| Compound | Space group | Case | Theory | Result |
|---|---|---|---|---|
| PdSb2 | C2/c | (001) surface, 12.0 Å film | DFT-PBEsol | mean distance to the nearest neighbour 2.641 Å; distance between the film's outermost nuclei 10.36 Å; shortest distance between two atoms 2.582 Å |
| (111) W surface | Im$\bar{3}$m | film 5.5 angstroms in thickness | DFT-PBE | mean distance to the nearest neighbour 2.559 Å; distance between the film's outermost nuclei 3.928 Å; shortest distance between two atoms 2.550 Å |
| Mn2 Sb1 Te5 V1 | P3m1 | freestanding sheet, thickness of 2 layers | PBE+D3(BJ) | mean distance to the nearest neighbour 2.819 Å; height between the outermost atoms 29.79 Å; mean spacing of the layers 16.26 Å |
| Re2Ni4GaAl | C2/m | (100) surface, 3.5 Å film | DFT-PBEsol | mean distance to the nearest neighbour 2.367 Å; distance between the film's outermost nuclei 3.131 Å; shortest distance between two atoms 2.318 Å |
| gallium aluminum indium nitride GaAlInN$_3$ | P3m1 | (11$\bar{2}$0) surface plane, film 6.1 angstroms in thickness | DFT-PBEsol | mean distance to the nearest neighbour 1.976 Å; distance between the film's outermost nuclei 4.982 Å; shortest distance between two atoms 1.900 Å |
| intermetallic LuGa$_3$ | - | (111)-oriented film, thickness of about 10 Å, with substitution of the outermost Ga by Al | DFT-PBE | mean distance to the nearest neighbour 2.930 Å; height between the outermost atoms 7.561 Å; distance from a replaced site to the nearest atom of the rest of the film 2.988 Å |
| (001) intermetallic PdAg$_2$ surface | Immm | film 17.3 angstroms in thickness | DFT-PBE | mean distance to the nearest neighbour 2.839 Å; distance between the film's outermost nuclei 15.74 Å; shortest distance between two atoms 2.815 Å |
| WMoGe2Si2 | C2/m | (100) surface, 12.1 Å film | DFT-PBE | mean distance to the nearest neighbour 2.617 Å; distance between the film's outermost nuclei 10.99 Å; shortest distance between two atoms 2.532 Å |
| (001) B20-type MnGe surface | - | film 4.8 angstroms in thickness | DFT-PBE | mean distance to the nearest neighbour 2.453 Å; distance between the film's outermost nuclei 3.108 Å; shortest distance between two atoms 2.453 Å |
| orthorhombic GeS | Pnma | sheet, 1 layer | rev-vdW-DF2 | mean distance to the nearest neighbour 2.415 Å; height between the outermost atoms 2.578 Å; lattice constant a 3.675 Å; lattice constant b 4.323 Å |
| (11$\bar{2}$0) intermetallic CoPd surface | P$\bar{6}$m2 | film 9.3 angstroms in thickness | DFT-PBEsol | mean distance to the nearest neighbour 2.436 Å; distance between the film's outermost nuclei 8.130 Å; shortest distance between two atoms 2.294 Å |
| magnesium hafnium oxide MgHf$_2$O$_5$ | Cmcm | (001) surface plane, film 15.5 angstroms in thickness | DFT-PBEsol | mean distance to the nearest neighbour 1.972 Å; distance between the film's outermost nuclei 14.48 Å; shortest distance between two atoms 1.832 Å |